{"compound": "Sr₄MoWO₈", "space_group": "Cmmm", "method": "r2SCAN", "remark": "doubtful: the cell and its end members may not have kept one structure", "alloy formation enthalpy from the I4/mmm parent compounds Sr₂MoO₄ and Sr₂WO₄ [meV atom⁻¹]": -35.98}